WTiO₄ in #65 by PET-OMAD-S (machine-learned potential) -> min. optical phonon freq. at Γ (imag. as negative) 106.2 cm⁻¹
ZrS3 in P21/m, +2% biaxial strain in the (001) plane, other dimensions held by rVV10 -> min. optical phonon freq. at Γ (imag. as negative) 73.60 cm⁻¹
wurtzite InP in #186 by r2SCAN+D4 -> min. optical phonon freq. at Γ (imag. as negative) 55.16 cm⁻¹
Ta₂AsP in #44 by MACE-MPA-0 (machine-learned potential) -> min. optical phonon freq. at Γ (imag. as negative) 103.2 cm⁻¹
Al6N3AsP2 in P31m by PET-OMat-S (machine-learned potential) -> min. optical phonon freq. at Γ (imag. as negative) 137.9 cm⁻¹
RuCoSi₄ in #166 by MACE-MPA-0 (machine-learned potential) -> min. optical phonon freq. at Γ (imag. as negative) 85.92 cm⁻¹
hexagonal-diamond Ge in P63/mmc, +3.6% shear strain between [11-20] and [0001] by PET-MAD-S 1.6 (machine-learned potential) -> min. optical phonon freq. at Γ (imag. as negative) 62.29 cm⁻¹
LaLuAl₂O₆ in #123 by r2SCAN+D3(BJ)-ATM -> min. optical phonon freq. at Γ (imag. as negative) -95.70 cm⁻¹
CdZnSeTe in #160, +1.6% biaxial strain parallel to (0001), zero out-of-plane strain by Stillinger-Weber (force field) -> min. optical phonon freq. at Γ (imag. as negative) 68.44 cm⁻¹
Co₂GeSi in #123, lattice parameters set to Ru₂GeSi values by PET-OMat-S (machine-learned potential) -> min. optical phonon freq. at Γ (imag. as negative) 72.27 cm⁻¹
PbSnSSe in #160 by GGA-PBEsol -> min. optical phonon freq. at Γ (imag. as negative) 44.99 cm⁻¹
NiAl₂ in #164, uniaxial ε_[0001] = -2.4%, ε⊥ = 0 by PET-MAD-S 1.6 (machine-learned potential) -> min. optical phonon freq. at Γ (imag. as negative) 199.5 cm⁻¹
InLi₇O₄ in #47 by MACE-MPA-0 (machine-learned potential) -> min. optical phonon freq. at Γ (imag. as negative) -46.02 cm⁻¹
BaK₃ in #225 by GGA-PBE -> min. optical phonon freq. at Γ (imag. as negative) 56.92 cm⁻¹
Cs2PbSnCl6 in P4/mmm by PET-MAD-S 1.6 (machine-learned potential) -> min. optical phonon freq. at Γ (imag. as negative) -69.60 cm⁻¹
Fe₂CoNi in #25 by PET-OMat-S (machine-learned potential) -> min. optical phonon freq. at Γ (imag. as negative) 30.49 cm⁻¹